DFT results

## Al<sub>5</sub>PRu<sub>6</sub> (space group #71)
HSEsol results
density of states within about 0.4 eV of the Fermi level: 0.417 states/eV per atom

## ordered Ta<sub>0.5</sub>Nb<sub>0.5</sub>Mo<sub>6</sub> (space group #148), +1.5% biaxial strain parallel to (0001), zero out-of-plane strain
r2SCAN meta-GGA results
density of states within about 0.4 eV of the Fermi level: 0.526 states/eV per atom
mean in-plane stress, positive in tension: 8.161 GPa